According to RPA@r2SCAN, ordered Ta0.25Nb0.75Ru (space group Imm2) has a TaRu–NbRu mixing energy (Cmmm endmembers as reference) of -7.060 meV/atom.
According to DFT (LDA), ordered Ta0.75Nb0.25Ru (space group Imm2) (remark: doubtful: it includes the strain energy of another functional's geometry) has a TaRu–NbRu mixing energy (Cmmm endmembers as reference) of -0.285 meV/atom.
According to SCAN, TaNbRu2 (space group Imma) (remark: doubtful: it includes the strain energy of another functional's geometry) has a TaRu–NbRu mixing energy (Cmmm endmembers as reference) of 0.547 meV/atom.